First-principles data

optB88-vdW//rev-vdW-DF2 predicts that the reaction Al(N(CH3)2)3* → Al(N(CH3)2)2* + N(CH3)2* on Al-terminated RuAl(100) precovered with 2.5 (Cp) per nm² (in-plane cell area 1.61 nm²) (remark: the same calculation in rev-vdW-DF2 missed its lab check on clean surfaces' barriers) has an activation barrier from the adsorbed reactant of 0.85 eV.
GGA-PBEsol predicts that interstitial helium (He_i) diffusion in CuAu-type In0.5Ga0.5As (an ordered alloy, path: the lowest for long-range travel within one plane, charge 0) (remark: not checked against measurements) has a migration barrier of 0.43 eV.
DD-PBE0 on HSE06 geometries predicts that the N_C-V_Si complex in 3C-SiC (3C polytype, charge -1, spin 1, about C3v symmetry, nucleus: Si with 4 C at 1.83 to 1.91 Å, 1.83 Å from the atom with the most spin, mean of 6 alike) has a net spin on the atom (in its Voronoi cell) of 0.011 electrons.
r²SCAN predicts that zinc blende GaN doped with 16.7% Sb on the cation sites (zero stress, one Ga40Sb8N48 special quasirandom structure (SQS)) (remark: not checked against measurements; sensitive to the k-mesh or electronic state) has an energy relative to the wurtzite phase of 4.8 meV per formula unit.
HSE06 on r²SCAN geometries gives Si-substituted BAs (F-43m, 1.56% Si occupancy on the B site, 5.7×10²⁰ cm⁻³) (regularly spaced neutral dopants, constrained to the pristine r2SCAN cell, no SO coupling) (remark: not checked against measurements) a Fermi level above the conduction band edge of 0.198 eV.
HSE gives the Sc_Al-H_i complex in AlN (global-minimum configuration found for each charge state) (remark: not checked against measurements) a relaxation volume (charge +1, Fermi level at the valence band top) of 8.8 Å³, a relaxation volume (charge +1, Fermi level at the conduction band bottom) of 15.8 Å³, a slope of the formation energy with tensile biaxial strain in the (001) plane (charge +1, Fermi level at the valence band top) of -108 meV/%, a slope of the formation energy with tensile strain under uniaxial stress along [100] (charge +1, Fermi level at the valence band top, minimum over orientations) of -47 meV/% and a slope of the formation energy with tensile strain under uniaxial stress along [100] (charge +1, Fermi level at the valence band top, maximum over orientations) of -34 meV/%.
TASK gives V_Ga + 2 H near the Al2SiO5/GaN(0001) interface (3.5 Å from the Al2SiO5/Ga-face GaN(0001) interface (interface 1), on the GaN side) (remark: one site in one model; a metastable level in HSE06; the same calculation in HSE06 missed its lab check) a transition level above valence band of GaN (0/-1) of 0.78 eV.
r²SCAN predicts that He migration by the interstitial mechanism in RuO2 (space group P42/mnm) (at the highest saddle for diffusion in three dimensions, He next to 4 O and 3 Ru) (remark: run without spin, though r2SCAN would give the crystal moments) has a vibrational energy ħω of He in the fixed host (lower of two modes across the path) of 132 meV and a vibrational energy ħω of He in the fixed host (higher of two modes across the path) of 134 meV.